Simulation summary

| crystal | case | functional | remark | result |
|---|---|---|---|---|
| (110) face of molybdenum with a half monolayer of atomic oxygen adsorbed in threefold hollow positions (2×1 periodicity) | reaction H2 → H* + H* (on the surface's metal atoms), slab cell with a surface area of 1.12 nm² | rev-vdW-DF2//r²SCAN+rVV10 | not checked against measurements | reaction energy to the adsorbed products, relative to the separated reactants -0.77 eV |
| the reaction dmpd* → CH3C(CH)CHC(CH2)CH3* + H* on Ru(0001) | dmpd: 2,4-dimethylpentadienyl | r²SCAN+rVV10//rev-vdW-DF2 | not checked against measurements | reaction energy with each species adsorbed separately -0.46 eV |